First-principles data

HSEsol run on In4AlP5 in I-4m2, (100) surface, 4.1 Å film (remark: doubtful: it includes the strain energy of another functional's geometry) finished: specific surface energy = 0.65 J/m2
revTPSS run on (100)-oriented orthorhombic B1 O2 Se1 Y1 surface in Cmc21, 11.2 Å thin film (remark: doubtful: it includes the strain energy of another functional's geometry) finished: specific surface energy = 0.41 J/m2
r2SCAN run on (11-20)-oriented trigonal Au2 Ga1 Sc1 Zn2 surface in P-3m1, 8.9 Å thin film finished: specific surface energy = 1.01 J/m2
r2SCAN run on Ag2ZnSiS4 in Pmn21, (110) surface, 10.0 Å film finished: specific surface energy = 0.25 J/m2
MACE-MPA-0 (machine-learned potential) run on K2HOBr in P21/m, (100) surface, 19.0 Å film finished: specific surface energy = 0.23 J/m2
PBEsol run on Hf6AlAs2 in P-62m, (10-10) surface, 6.3 Å film finished: specific surface energy = 1.92 J/m2
PBEsol run on (100)-oriented tetragonal Br5 P1 Rb2 surface in I4mm, 7.7 Å thin film finished: specific surface energy = 0.09 J/m2
HSE06 run on (11-20)-oriented rhombohedral Ag1 Mg1 Pd1 Sr1 surface in R3m, 9.2 Å thin film (remark: doubtful: it includes the strain energy of another functional's geometry) finished: specific surface energy = 0.77 J/m2
PBEsol run on ZrIn2 in I41/amd, (001) surface, 13.6 Å film finished: specific surface energy = 1.21 J/m2
EAM (force field) run on (100)-oriented tetragonal Fe4 Mo1 surface in I4/m, 9.6 Å thin film finished: specific surface energy = 1.94 J/m2
mBEEF run on (110)-oriented tetragonal Pd2 Sr1 Zr1 surface in P4/mmm, 9.6 Å thin film (remark: doubtful: it includes the strain energy of another functional's geometry) finished: specific surface energy = 0.78 J/m2
MACE-MPA-0 (machine-learned potential) run on CrCo2 in Cmcm, (001) surface, 9.8 Å film finished: specific surface energy = 2.41 J/m2
PBEsol run on (110)-oriented tetragonal Pd1 Rh5 surface in P4/mmm, 7.6 Å thin film finished: specific surface energy = 2.68 J/m2
PBEsol run on (100)-oriented monoclinic Ag6 Au2 Mn1 surface in C2/m, 11.7 Å thin film finished: specific surface energy = 1.21 J/m2
HSE06 run on (11-20)-oriented trigonal As1 Ba1 Sb1 surface in P3m1, 9.6 Å thin film (remark: doubtful: it includes the strain energy of another functional's geometry) finished: specific surface energy = 0.30 J/m2
PBEsol run on (10-11)-oriented rhombohedral Al4 Cu2 Fe1 surface in R-3m, 10.5 Å thin film finished: specific surface energy = 1.64 J/m2
PET-OMat-S (machine-learned potential) run on (010)-oriented monoclinic Fe4 Mn1 Ni2 Pt1 surface in Cm, 6.8 Å thin film finished: specific surface energy = 2.13 J/m2
r2SCAN run on (001)-oriented orthorhombic Br3 Cd1 Tl1 surface in Pnma, 7.6 Å thin film finished: specific surface energy = 0.12 J/m2
PBEsol run on (110)-oriented orthorhombic Ag1 La2 Mg4 Pt1 surface in Amm2, 9.7 Å thin film finished: specific surface energy = 1.21 J/m2
HSE06 run on (100)-oriented orthorhombic ordered Mg0.5Cd0.5O surface in Pmmn, 9.4 Å thin film finished: specific surface energy = 1.65 J/m2
MACE-MPA-0 (machine-learned potential) run on (110)-oriented tetragonal C1 O1 Ti2 surface in I41/amd, 4.5 Å thin film finished: specific surface energy = 2.90 J/m2
r2SCAN+SOC run on (11-20)-oriented hexagonal In1 Mg1 Zn1 surface in P-6m2, 9.3 Å thin film finished: specific surface energy = 0.67 J/m2
PBEsol run on (11-20)-oriented rhombohedral ordered Cd0.5Zn0.5S0.75Se0.25 surface in R3m, 10.0 Å thin film finished: specific surface energy = 0.40 J/m2
LDA+U+SOC run on (001)-oriented Ruddlesden–Popper K2NiF4 surface, 6.5 Å thin film (remark: not the ground state; doubtful: it includes the strain energy of another functional's geometry) finished: specific surface energy = 0.27 J/m2